Computed values

We ran r²SCAN+rVV10 on monoclinic CeCl2F4 [P2/m, monoclinic] and found that its μ_Ce is 0.08 μ_B.

When InPd<sub>6</sub>Y<sub>12</sub> [Im-3] is calculated with r2SCAN (remark: metallic, and in good metals electrons carry most of the heat), the B/G is 2.54, the compressional wave velocity is 3.96 km s⁻¹, the transverse wave speed c<sub>T</sub> is 2.01 km s⁻¹, the average sound speed v<sub>avg</sub> is 2.25 km s⁻¹, the T<sub>Debye</sub> is 226 K and the lower limit of lattice thermal conductivity is 0.50 W m⁻¹ K⁻¹.

When AmScSb [P4/nmm] is calculated with r²SCAN+rVV10, the average Bader charge of Am is 0.91 e, the average Bader charge of Sc is 1.12 e and the average Bader charge of Sb is -2.03 e.

We ran r2SCAN on AgWSbO6 [P-31c] and found that its in-plane (ab) electron effective mass is 0.47 m0 and its electron effective mass m<sub>e</sub>* along the c direction is 7.1 m0.

We ran r2SCAN on MoMn4Al [F-43m] and found that its absorptive part of the interband relative permittivity at 0.5 eV is 81, its absorptive part of the interband relative permittivity at 0.75 eV is 60, its absorptive part of the interband relative permittivity at 1 eV is 40, its absorptive part of the interband relative permittivity at 1.25 eV is 37, its absorptive part of the interband relative permittivity at 1.5 eV is 33 and its absorptive part of the interband relative permittivity at 2 eV is 31.

We ran r2SCAN on SrRhPdGe2 [I-4m2] and found that its Sr 4d projected DOS at the Fermi level (states/eV per Sr atom) is 0.40, its Rh 4d projected DOS at the Fermi level (states/eV per Rh atom) is 0.93, its Pd 4d projected DOS at the Fermi level (states/eV per Pd atom) is 0.46, its Ge 4s projected DOS at the Fermi level (states/eV per Ge atom) is 0.037 and its Ge 4p projected DOS at the Fermi level (states/eV per Ge atom) is 0.48.

When AgPt<sub>2</sub>Sn [P4/mmm] is calculated with r2SCAN, the 5d orbital population per Pt atom (occupied states) is 9.1, the band center ε_5d − E<sub>F</sub> of occupied Pt states is -3.42 eV, the 4d orbital population per Ag atom (occupied states) is 9.8, the band center ε_4d − E<sub>F</sub> of occupied Ag states is -5.15 eV, the 5s orbital population per Sn atom (occupied states) is 1.5 and the band center ε_5s − E<sub>F</sub> of occupied Sn states is -8.37 eV.

We ran r2SCAN on CoCuGaTi [F-43m] and found that its K<sub>0</sub> is 156 GPa.